Calculated properties

When a Ga atom (bonded to 4 O at 1.81 to 1.90 Å) in InGaZnO₄ (amorphous, quench rate = 270 K/ps) (quenched structure 1, no defects) is calculated with r²SCAN (remark: such values missed their lab check; a learned potential made the glass), the ⁷¹Ga quadrupolar coupling constant C_Q is 18.3 MHz and the asymmetry parameter η of the electric field gradient tensor is 0.64.